Nb2PdPtGe2 in Pmc21; GGA-PBEsol; bulk modulus K: 207 GPa
AsP₃S₂Te₄ in Cm; rVV10; bulk modulus K: 22 GPa
Ta₄OsRu₃ intermetallic in C2; PET-MAD-S 1.6 (machine-learned potential); bulk modulus K: 210 GPa
WSnS4 in P1; r2SCAN+rVV10; bulk modulus K: 40 GPa
Cu₃NiAl₆ intermetallic in Amm2; EAM (force field) (remark: doubtful: it relaxed to a cell whose proportions differ from the given one's by over 8%); bulk modulus K: 100 GPa
Cu2CoBr4 in I-42m; GGA-PBEsol; bulk modulus K: 25 GPa
FeCoZn intermetallic in I4mm; GGA-PBEsol; bulk modulus K: 163 GPa
ordered Rh₅Si₀.₅Ge₂.₅ in Pm; MACE-MPA-0 (machine-learned potential); bulk modulus K: 192 GPa
Ge₂Pd₃RuSi₂ in Pm; PET-MAD-S 1.6 (machine-learned potential); bulk modulus K: 144 GPa
tellurium (Te) in C2; LDA; bulk modulus K: 39 GPa; vs experimental value: Te (P3121): bulk modulus = 23 GPa (298 K, isothermal)
CdHg₆S₄SeTe₂ in Cm; PET-OMat-S+D3(BJ) (machine-learned potential); bulk modulus K: 46 GPa
barium manganese oxide (Ba₂MnO₃) in C2/c; GGA-PBEsol (remark: not the ground state); bulk modulus K: 81 GPa
NiAgCu₅ intermetallic in I4mm; GGA-PBEsol; bulk modulus K: 165 GPa
Ba₃Sr₄ intermetallic in I4/mmm; GGA-PBEsol; bulk modulus K: 11 GPa
Pt₃AgCu₈ intermetallic in C2/m; GGA-PBEsol; bulk modulus K: 192 GPa
AlGaLi₂SeTe₃ in P1; MACE-MPA-0+D3(BJ) (machine-learned potential); bulk modulus K: 36 GPa
BeHgZn3Te5 in Imm2; MACE-MPA-0 (machine-learned potential); bulk modulus K: 48 GPa
lead titanium tin oxide (Pb₂TiSnO₆) in P4/mmm; r²SCAN; bulk modulus K: 181 GPa
Ti₂Fe₃Pt₄ intermetallic in C2/m; GGA-PBEsol; bulk modulus K: 218 GPa
scandium aluminum telluride (Sc₃AlTe₆) in R-3; r²SCAN; bulk modulus K: 39 GPa
Mn₂Fe₅Co intermetallic in P-6m2; MACE-MPA-0 (machine-learned potential); bulk modulus K: 168 GPa
Cl₄CsH₂Rb in I422; HSE; bulk modulus K: 12 GPa
BaIS in C2/m; GGA-PBEsol; bulk modulus K: 23 GPa
Ti6CoS2 in P-62m; MACE-MPA-0 (machine-learned potential); bulk modulus K: 141 GPa
Mg₇In intermetallic in P-6m2; HSE; bulk modulus K: 39 GPa
strontium lanthanum tantalum oxide (Sr₂LaTaO₆) in C2/m; HSE; bulk modulus K: 136 GPa
nickel platinum silicide (NiPtSi₄) in P4/mmm; GGA-PBEsol; bulk modulus K: 156 GPa
BaSrPt intermetallic in P3m1; GGA-PBEsol; bulk modulus K: 17 GPa
B₂MgS₄ in I4/m; GGA-PBEsol; bulk modulus K: 40 GPa
In2SiS in P-4m2; LDA; bulk modulus K: 57 GPa
hafnium indium nitride (Hf₆In₂N) in Fm-3m; r²SCAN; bulk modulus K: 137 GPa
scheelite-type lead molybdenum oxide; GGA-PBEsol; bulk modulus K: 75 GPa; vs experimental value: bulk modulus = 71 GPa